DFT results

Crystal, Symmetry, Case, Theory, Result
(100) D023 ZrAl3 surface, -, 6.0 Å thin film, PBEsol, average nearest-neighbour interatomic distance 2.820 Å; height difference between the highest and lowest nuclei in the film 4.183 Å; minimum interatomic distance 2.789 Å
(11-20) hexagonal BaSn5 surface, No. 191, 8.0 Å thin film, r2SCAN, average nearest-neighbour interatomic distance 3.160 Å; height difference between the highest and lowest nuclei in the film 5.300 Å; minimum interatomic distance 2.977 Å
(001) B20 MnGe surface, -, 7.0 Å thin film, PBEsol, average nearest-neighbour interatomic distance 2.413 Å; height difference between the highest and lowest nuclei in the film 5.625 Å; minimum interatomic distance 2.380 Å
(100) θ-Al2O3 surface, No. 12, 22.7 Å thin film, LDA, average nearest-neighbour interatomic distance 1.778 Å; height difference between the highest and lowest nuclei in the film 20.91 Å; minimum interatomic distance 1.741 Å
rhombohedral SbI3, R-3, "sheet, 1 layer", PBE+D3(BJ), average nearest-neighbour interatomic distance 3.035 Å; z_max − z_min of the atomic positions 3.579 Å; unit cell dimension a 7.405 Å
(100) orthorhombic CsTlP2S6 surface, No. 44, 14.2 Å thin film, PBEsol, average nearest-neighbour interatomic distance 2.285 Å; height difference between the highest and lowest nuclei in the film 13.60 Å; minimum interatomic distance 1.962 Å
(11-20) rhombohedral BaPbS2 surface, No. 166, 6.5 Å thin film, PBEsol, average nearest-neighbour interatomic distance 2.950 Å; height difference between the highest and lowest nuclei in the film 4.436 Å; minimum interatomic distance 2.842 Å
(010) monoclinic ordered Ta0.5Nb0.5P surface, No. 8, 6.7 Å thin film, PBE, average nearest-neighbour interatomic distance 2.464 Å; height difference between the highest and lowest nuclei in the film 5.298 Å; minimum interatomic distance 2.399 Å
Na3Bi, Fm-3m, "(110) surface, 16.1 Å film", r2SCAN, average nearest-neighbour interatomic distance 3.177 Å; height difference between the highest and lowest nuclei in the film 14.12 Å; minimum interatomic distance 3.109 Å
ZrTi3O8, Cmmm, "(100) surface, 9.7 Å film", LDA, average nearest-neighbour interatomic distance 1.879 Å; height difference between the highest and lowest nuclei in the film 9.004 Å; minimum interatomic distance 1.773 Å
(010) orthorhombic CoB surface, No. 63, 14.3 Å thin film, PBEsol, average nearest-neighbour interatomic distance 1.947 Å; height difference between the highest and lowest nuclei in the film 12.62 Å; minimum interatomic distance 1.842 Å
(11-20) rhombohedral InGaS3 surface, No. 161, 6.4 Å thin film, PBEsol, average nearest-neighbour interatomic distance 2.323 Å; height difference between the highest and lowest nuclei in the film 5.663 Å; minimum interatomic distance 2.207 Å
TiNiGa, P-62m, "(10-10) surface, 17.4 Å film", PBEsol, average nearest-neighbour interatomic distance 2.457 Å; height difference between the highest and lowest nuclei in the film 15.89 Å; minimum interatomic distance 2.396 Å
(111) cubic CdF2 surface, -, 9.5 Å thin film, PBE, average nearest-neighbour interatomic distance 2.379 Å; height difference between the highest and lowest nuclei in the film 7.979 Å; minimum interatomic distance 2.378 Å
(100) orthorhombic MgFeF4 surface, No. 65, 10.0 Å thin film, PBEsol, average nearest-neighbour interatomic distance 1.979 Å; height difference between the highest and lowest nuclei in the film 9.238 Å; minimum interatomic distance 1.881 Å
SnGeHf2O6, -, atomically thin sheet, r2SCAN, average nearest-neighbour interatomic distance 2.043 Å; z_max − z_min of the atomic positions 4.247 Å; unit cell dimension a 5.325 Å; mean bond length at the Sn site for 3-fold coordination 2.160 Å; mean bond length at the Ge site for 3-fold coordination 1.986 Å
(11-20) rhombohedral Ga2NP surface, No. 160, 3.5 Å thin film, PBEsol, average nearest-neighbour interatomic distance 1.961 Å; height difference between the highest and lowest nuclei in the film 2.666 Å; minimum interatomic distance 1.846 Å
rhombohedral CrCl3, -, "atomically thin sheet, 2-layer", rev-vdW-DF2, average nearest-neighbour interatomic distance 2.342 Å; z_max − z_min of the atomic positions 8.419 Å; average layer-to-layer distance 5.752 Å
(010) orthorhombic CaF2 surface, -, 3.6 Å thin film, PBE, average nearest-neighbour interatomic distance 2.250 Å; height difference between the highest and lowest nuclei in the film 2.017 Å; minimum interatomic distance 2.250 Å
TiCoSi, Pnma, "(010) surface, 3.7 Å film", PBEsol, average nearest-neighbour interatomic distance 2.325 Å; height difference between the highest and lowest nuclei in the film 2.036 Å; minimum interatomic distance 2.310 Å
(110) orthorhombic ordered Sn0.5Si0.5O2 surface, No. 20, 10.5 Å thin film, PBE, average nearest-neighbour interatomic distance 1.709 Å; height difference between the highest and lowest nuclei in the film 8.002 Å; minimum interatomic distance 1.618 Å
(11-20) rhombohedral ordered Mg0.5Hg0.5S surface, No. 160, 8.1 Å thin film, LDA, average nearest-neighbour interatomic distance 2.404 Å; height difference between the highest and lowest nuclei in the film 6.687 Å; minimum interatomic distance 2.364 Å
(001) monoclinic Li9Al4 surface, No. 12, 15.5 Å thin film, PBEsol, average nearest-neighbour interatomic distance 2.694 Å; height difference between the highest and lowest nuclei in the film 15.20 Å; minimum interatomic distance 2.633 Å
(11-20) hexagonal CoCu surface, No. 187, 3.7 Å thin film, PBE, average nearest-neighbour interatomic distance 2.358 Å; height difference between the highest and lowest nuclei in the film 2.494 Å; minimum interatomic distance 2.170 Å
(10-10) wurtzite ZnO surface, -, 14.2 Å thin film, PBE, average nearest-neighbour interatomic distance 1.955 Å; height difference between the highest and lowest nuclei in the film 12.33 Å; minimum interatomic distance 1.866 Å
(001) orthorhombic SrI2 surface, No. 62, 17.0 Å thin film, PBE, average nearest-neighbour interatomic distance 3.256 Å; height difference between the highest and lowest nuclei in the film 15.77 Å; minimum interatomic distance 3.077 Å
(110) α-LaC2 surface, -, 11.0 Å thin film, PBEsol, average nearest-neighbour interatomic distance 1.737 Å; height difference between the highest and lowest nuclei in the film 8.325 Å; minimum interatomic distance 1.290 Å
(001) orthorhombic Nb3N5 surface, No. 63, 15.5 Å thin film, PBE, average nearest-neighbour interatomic distance 1.968 Å; height difference between the highest and lowest nuclei in the film 14.30 Å; minimum interatomic distance 1.841 Å
AlCu, -, "(11-20) film, about 8 Å thick ({110} on the underlying cubic axes), with Ag for the outermost Cu", PBEsol, average nearest-neighbour interatomic distance 2.584 Å; z_max − z_min of the atomic positions 7.111 Å; substituent–host NN distance in the slab 2.586 Å
(10-10) hexagonal close-packed Pd surface, -, 11.8 Å thin film, PBEsol, average nearest-neighbour interatomic distance 2.688 Å; height difference between the highest and lowest nuclei in the film 9.765 Å; minimum interatomic distance 2.680 Å
NiPb3P4, I-42m, "(100) surface, 5.9 Å film", PBE, average nearest-neighbour interatomic distance 2.400 Å; height difference between the highest and lowest nuclei in the film 4.083 Å; minimum interatomic distance 2.189 Å
(11-20) rhombohedral RbLaF4 surface, No. 166, 4.2 Å thin film, LDA, average nearest-neighbour interatomic distance 2.327 Å; height difference between the highest and lowest nuclei in the film 2.424 Å; minimum interatomic distance 2.239 Å